derived from a search for surface states (r2SCAN) gives ordered Ga$_{0.5}$Al$_{1.5}$O$_{3}$ in P$\bar{1}$ a fraction of the bulk semilocal band gap retained at the surface of 95 %. r²SCAN gives G-phase Mn$_{6}$Ni$_{16}$Si$_{7}$ a largest atomic magnetic moment of 3.91 Bohr magnetons, a magnetic polarization J of 0.00 T, an absolute spin polarisation at the Fermi level of 0.00 % and an energy gain of the FM state over the most stable alternative spin configuration of -36 meV per magnetic atom. r2SCAN+U predicts that ordered Cs$_{0.5}$Li$_{0.5}$Ni$_{3}$SbO$_{6}$ in C2/m has an area-weighted mean surface energy from the Wulff construction of 0.60 J m-2, a proportion of the equilibrium particle surface occupied by the dominant facet type of 58 %, a particle flatness (Wulff model) of 3.06, a degree of elongation of the equilibrium particle shape of 1.06 and a formation energy at a particle size of 5 nm of -1.421 eV/atom. r²SCAN predicts that ordered Hf$_{0.25}$Zr$_{0.75}$C in P$\bar{6}$m2 has a volume per atom of 13.1 A^3/atom.